compound	symmetry	system	theory	result	experiment
antifluorite dimagnesium carbide	-	uniaxial [111] strain of -1%	PBEsol+D3(BJ)	calculated direct gap Eg,dir 1.701 eV	-
Cs1 F6 Rb1 Sn1	No. 149	-	HSE06 hybrid DFT	calculated direct gap Eg,dir 7.704 eV	-
ZnSiP2	Pna21	-	BLYP+D3(BJ)	calculated direct gap Eg,dir 1.679 eV	ZnSiP2 (I-42d): smallest direct gap 3.03 eV (80 K, thermoreflection)
C2H12F6N6Ti	C2/m	+2.4% biaxial strain in the (001) plane	evGW@r2SCAN	calculated direct gap Eg,dir 9.078 eV	-
OsO4 (osmium tetroxide)	No. 121	under 4 GPa	ωB97X	calculated direct gap Eg,dir 9.473 eV	-
Br2 C1 Te4	No. 33	-	r2SCAN0	calculated direct gap Eg,dir 2.244 eV	-
C2H6O2S	No. 63	-	HSE06+D3	calculated direct gap Eg,dir 8.067 eV; harmonic mean of the directional hole effective masses 2.091 m_e	-
Ba1 O6 Sb1 V1	No. 149	in the unit cell of BaTaSbO6	r2SCAN meta-GGA	calculated direct gap Eg,dir 1.722 eV	-